First-principles data

- α-cristobalite SiO2(101) with 4.9 single silanols per nm², reaction O-Si(SiCl3)Cl2* + OH → O-Si(SiCl3)Cl(OH)* + Cl (ligand's substitution by a radical; following O-H* + Si2Cl6 → O-Si(SiCl3)Cl2* + HCl; the grafted Si is bonded to one O of the surface; SiCl3 = trichlorosilyl), 1.63 nm² cell: r2SCAN+rVV10 (remark: not checked against measurements; a barrierless path may exist) activation barrier (from the adsorbed state) 0.02 eV, transition-state energy (relative to the separated reactants) -0.25 eV, reverse barrier (from the adsorbed products) 0.83 eV, overall barrier (largest rise from any state to a later one, desorption included) 0.33 eV
- β-Si3N4(0001) with 6.0 F and 6.0 NH per nm², etch step (*N)2(*NH)SiF + HCl(g) → (*N)(*NH)SiClF + *NH (HCl breaking the Si-N back bond (to *N)), 1.50 nm² cell: r2SCAN+rVV10 (remark: this method missed its lab check on barriers; a higher saddle may lie on the way; the saddle covers only a later part of the step) activation barrier (from the adsorbed state) 1.68 eV, transition-state energy (relative to the separated reactants) 1.41 eV, overall barrier (largest rise from any state to a later one) 1.68 eV
- Ge(100)-(2×1):H with one H per dimer atom, etch step (*Ge)2(*GeH)Ge• + C2F6(g) → (*Ge)2(*GeH)GeF + CF3(CF2)(g) (the dangling bond taking F from C2F6), 1.28 nm² cell: rev-vdW-DF2//r2SCAN+rVV10 (remark: r2SCAN+rVV10 missed its lab check on barriers; semilocal DFT tends to lower or remove radicals' barriers) activation barrier (from the adsorbed state) 1.11 eV, transition-state energy (relative to the separated reactants) 0.89 eV, reverse barrier (from the adsorbed products) 0.57 eV, overall barrier (largest rise from any state to a later one, desorption included) 1.11 eV